formula	system	theory	remark	result
amorphous InGaZnO4 generated with a cooling rate of 270 K/ps	O atom (bonded to 2 In, 1 Ga and 1 Zn; to 2 In and 1 Ga without the defect; 3.73 Å from the defect) at an O vacancy holding one H (charge +1; as H on metal; the missing O was bonded to 1 In and 2 Zn; nearest metals Zn at 1.8 Å, In at 2.2 Å, Zn at 2.3 Å, In at 2.8 Å and Ga at 3.1 Å)	DFT-r2SCAN	such values missed their lab check; a learned potential made the glass; includes a lasting rearrangement of the glass	oxygen-17 quadrupolar coupling C_Q 5.16 MHz; η (EFG) 0.44
amorphous In-Ga-Zn-O (In:Ga:Zn = 2:1:1)	O atom (bonded to 1 In, 1 Ga and 1 Zn; to 1 In, 1 Ga and 2 Zn without the defect; 3.05 Å from the defect) at an O vacancy (charge +2; the missing O was bonded to 1 In, 2 Ga and 1 Zn; nearest metals Ga at 2.1 Å, Ga at 2.2 Å, In at 2.7 Å, Ga at 3.0 Å and Zn at 3.1 Å)	LAK on r²SCAN geometries	such values missed their lab check; a learned potential made the glass; includes a lasting rearrangement of the glass	oxygen-17 quadrupolar coupling C_Q 2.03 MHz
amorphous In-Ga-Zn oxide (In:Ga:Zn = 5:1:3)	O atom (bonded to 2 In and 2 Zn; 2.90 Å from the defect) at interstitial H (charge -1; as a hydroxyl; nearest metals Zn at 2.4 Å, In at 2.6 Å, Zn at 2.6 Å, In at 2.7 Å and Zn at 2.9 Å)	LAK on r²SCAN geometries	such values missed their lab check; a learned potential made the glass; it may ionize in a larger cell; metals trap two of the electrons, and in HSE06 such forms are almost never as stable as charge +1; includes a lasting rearrangement of the glass	oxygen-17 quadrupolar coupling C_Q -1.88 MHz
amorphous In-Ga-Zn-O (In:Ga:Zn = 1:1:4)	O atom (bonded to 1 In, 1 Ga and 2 Zn; to 1 Ga and 2 Zn without the defect; 3.86 Å from the defect) at interstitial H (charge +1; as a hydroxyl; nearest metals Zn at 2.3 Å, Zn at 2.4 Å, Zn at 2.4 Å, In at 2.5 Å and Zn at 2.6 Å)	LAK on r²SCAN geometries	such values missed their lab check; a learned potential made the glass; includes a lasting rearrangement of the glass	oxygen-17 quadrupolar coupling C_Q 3.38 MHz
amorphous In-Ga-Zn-O (In:Ga:Zn = 3:1:2)	O atom (bonded to 2 In, 1 Ga and 1 Zn; 2.76 Å from the defect) at interstitial H (charge -1; as a hydroxyl; nearest metals Zn at 2.5 Å, Ga at 2.9 Å, In at 2.9 Å, Ga at 2.9 Å and In at 3.0 Å)	DFT-r2SCAN	such values missed their lab check; a learned potential made the glass; it may ionize in a larger cell; metals trap two of the electrons, and in HSE06 such forms are almost never as stable as charge +1	oxygen-17 quadrupolar coupling C_Q 3.28 MHz; η (EFG) 0.48
amorphous In-Ga-Zn oxide (In:Ga:Zn = 2:2:1)	O atom (bonded to 3 In at 2.06 to 2.18 Å), defect-free, quenched sample 5	r²SCAN with semicore states	such values missed their lab check; a learned potential made the glass	oxygen-17 quadrupolar coupling C_Q 5.27 MHz
amorphous In-Ga-Zn-O (In:Ga:Zn = 4:1:1)	O atom (bonded to 2 In and 1 Ga at 1.95 to 2.21 Å), melt-quench model no. 1, without defects	LAK on r²SCAN geometries	such values missed their lab check; a learned potential made the glass; the sign means little, as η is near 1	oxygen-17 quadrupolar coupling C_Q -3.26 MHz
amorphous In-Zn oxide (In:Zn = 1:2)	O atom (bonded to 1 In and 3 Zn; 3.62 Å from the defect) at interstitial H (charge +1; as a hydroxyl; nearest metals Zn at 2.5 Å, In at 2.5 Å, In at 2.7 Å, In at 2.7 Å and In at 2.8 Å)	HSE06 on r²SCAN geometries	such values missed their lab check; a learned potential made the glass	oxygen-17 quadrupolar coupling C_Q -4.61 MHz
amorphous In-Zn oxide (In:Zn = 1:1)	O atom (bonded to 2 In and 2 Zn; 3.08 Å from the defect) at an O vacancy holding two H (charge +2; as one H on metal and a hydroxyl; the missing O was bonded to 2 In and 1 Zn; nearest metals Zn at 1.9 Å, In at 2.0 Å, In at 2.3 Å, In at 3.2 Å and In at 3.4 Å)	HSE06 on r²SCAN geometries	such values missed their lab check; a learned potential made the glass	oxygen-17 quadrupolar coupling C_Q -3.17 MHz
amorphous In-Ga-Zn-O (In:Ga:Zn = 1:1:2)	O atom (bonded to 1 In and 2 Ga; 2.41 Å from the defect) at interstitial H (charge -1; as a hydroxyl; nearest metals Ga at 2.4 Å, In at 2.7 Å, In at 2.8 Å, Zn at 3.0 Å and In at 3.0 Å)	HSE06 on r²SCAN geometries	such values missed their lab check; a learned potential made the glass; it may ionize in a larger cell; metals trap two of the electrons, and in HSE06 such forms are almost never as stable as charge +1; includes a lasting rearrangement of the glass	oxygen-17 quadrupolar coupling C_Q 5.55 MHz
amorphous Ga-Zn-O with Ga:Zn = 1:5	O atom (bonded to 4 Zn; to 3 Zn without the defect; 2.79 Å from the defect) at an O vacancy holding two H (charge 0; as two H on metals; the missing O was bonded to 2 Ga and 1 Zn; nearest metals Ga at 1.7 Å, Zn at 1.9 Å, Ga at 2.9 Å, Zn at 3.4 Å and Zn at 3.6 Å)	DFT-r2SCAN	such values missed their lab check; a learned potential made the glass; includes a lasting rearrangement of the glass	oxygen-17 quadrupolar coupling C_Q 2.80 MHz; η (EFG) 0.79
amorphous In-Zn oxide (In:Zn = 5:1)	O atom (bonded to 3 In at 2.13 to 2.20 Å), defect-free, quenched sample 1	DFT-r2SCAN	such values missed their lab check; a learned potential made the glass	oxygen-17 quadrupolar coupling C_Q 2.07 MHz; η (EFG) 0.89